We ran ωB97X-D3(BJ) on gaseous Ta(NtBu)H⁻ (doublet, anion of: (tert-butylimido)hydridotantalum) and found that its Ta-N distance is 1.786 Å, its Ta-H distance (center to ligand) is 1.887 Å and its H-Ta-N angle is 126 degrees. We ran r2SCAN meta-GGA on an In atom (bonded to 6 O; 2.52 Å from the defect) at interstitial H (charge +1; as a hydroxyl; nearest metals In at 2.5 Å, In at 2.5 Å, In at 2.6 Å, In at 2.7 Å and In at 2.8 Å) in amorphous In2O3 (remark: not checked against measurements; a learned potential made the glass; without the cell's charged background, about 0.2 eV higher per unit of positive charge; with the core hole its sign may differ) and found that its initial-state In 1s binding-energy shift (relative to its element's mean in the defect-free film) is 0.27 eV and its initial-state In 1s binding-energy shift (relative to the same atom without the defect) is 0.23 eV. We ran r2SCAN+rVV10 on an isolated slab with 3 metal-atom layers built from bulk P42/nmc Hf₀.₅Zr₀.₅O₂ in the (101) orientation (4 O replaced (2 F for each) per 45 Å² surface cell per side, layer-by-layer Hf/Zr ordering, indices of the 3.6 × 3.6 × 5.2 Å bulk cell) (remark: not checked against measurements; the film left that phase as it relaxed, and what it became depends on the search; the phase may yet survive in DFT) and found that its change from the bulk in the spacing between cation layers 1 and 2 (counted from the face with the higher vacuum level) is 5.1 % and its change from the bulk in the spacing between cation layers 2 and 3 (counted from the face with the higher vacuum level) is 6.4 %. We ran RPBE on r2SCAN+rVV10 geometries on a shorted capacitor of polar (Pca21) Hf0.5Zr0.5O2 (001) between Mo(110) electrodes (8 cation planes thick, ordered alloy, bcc Mo strained to fit the film, abrupt single-domain model, polarization counted from cubic fluorite, with 1/6 O added for each outermost cation at its top interface, polarized away from the top interface) (remark: the same calculation in HSE06 missed its lab check) and found that its electron barrier (interface that the polarization points away from) is 1.29 eV, its electron barrier (interface that the polarization points toward) is 1.36 eV, its hole barrier (interface that the polarization points away from) is 2.86 eV and its hole barrier (interface that the polarization points toward) is 2.79 eV. We ran r2SCAN on r2SCAN+rVV10 geometries on a surface Si atom (bonded to 4 N, and to N of the adsorbate; 1.7 Å below the adsorbate-free surface's top heavy atom) beside intact adsorbed pyridine on amorphous Si₃N₄ surface with 4.3 NH₂ and 4.3 NH groups per nm² (coverage = 0.86/nm2) (remark: one small patch, and a learned potential made the glass; the surface is metastable, as it has a lower form) and found that its Bader charge of Si (ground state) is 3.05 e and its Bader charge of Si (with the core hole, counting its charge) is 2.86 e. When a surface Ru atom (bonded to 6 Al and 4 Ru, and to C and O of the adsorbate; 0.1 Å above the adsorbate-free surface's top heavy atom) beside reacted HCOOH (split into CHO2 (on Al and Ru) and H (on Ru)) on clean RuAl(110) surface (coverage = 1.00/nm2) is calculated with r2SCAN on r2SCAN+rVV10 geometries (remark: other products may be lower), the Bader charge of Ru (ground state) is -1.40 e and the Bader charge of Ru (with the core hole, counting its charge) is -1.29 e. We ran RPBE on the Nb adatom on Al-terminated D022 Al3Nb(110) (ideal cut, lowest-energy termination) (remark: not checked against measurements; its lowest form is Nb on Al's site plus Al adatom; uses lower magnetic states in which it wasn't relaxed) and found that its effective formation energy (against the bulk, stoichiometric crystal at 300 °C) is 1.94 eV. We ran HSE06 hybrid DFT on a complex of an O vacancy and Mg incorporated on the Hf sublattice in baddeleyite-type HfO₂ (charge -1, spin 1/2, on the O site with 3 Hf at a mean 2.08 Å, about C1 symmetry, nucleus: O with 3 Hf at 2.05 to 2.11 Å, 2.11 Å from the atom with the most spin) and found that its net p spin on the atom (in its PAW sphere) is 0.008 electrons. When rhenium at the Σ5 (210)[001] symmetric tilt grain boundary in bcc molybdenum (Γ = 1/0.89 atoms/nm²) is calculated with r2SCAN meta-GGA (remark: not checked against measurements), the free-surface segregation energy from a substitutional site in bulk Mo (negative if bound) (solute at its most stable site on either fracture surface) is -0.11 eV. When MoP2 (Cmc21) (r2SCAN structure, axes a < c < b) is calculated with r2SCAN + spin-orbit coupling, the ballistic conductance per area (across the (001) plane) is 0.184 ×10¹⁵ S/m², the ballistic conductance per area (across the (100) plane) is 0.165 ×10¹⁵ S/m², the ballistic conductance per area (across the (010) plane) is 0.0917 ×10¹⁵ S/m², the ballistic conductance per area (across the (110) plane) is 0.162 ×10¹⁵ S/m², the ballistic conductance per area (across the (101) plane) is 0.168 ×10¹⁵ S/m² and the ballistic conductance per area (across the (011) plane) is 0.178 ×10¹⁵ S/m². We ran r2SCAN+rVV10 on the reaction MoOCl4 → MoCl4* + O* on clean (0001) surface of cobalt (in-plane cell area 0.84 nm²) (remark: this method missed its lab check on barriers; other bonds change too; the path was followed in a higher electronic state) and found that its transition-state energy (relative to the separated reactants) is -3.49 eV. When the reaction Si-H + HF → Si-F + H2 of one molecule with one Si-H bond in hydrogenated amorphous silicon carbonitride (SiCN:H) with 21% H (modelled as Si46N32C26H28) (lowest found in a search over such bonds) is calculated with r2SCAN on r2SCAN+rVV10 geometries (remark: barely checked against measurements; the glass is a bond-switching model; this glass's gap and easiest reactions may be those of defects; probably about 0.2 eV too low, to judge by coupled cluster on molecules; a higher saddle may lie on the way), the transition-state energy (relative to the free gas and the empty glass) is 0.42 eV.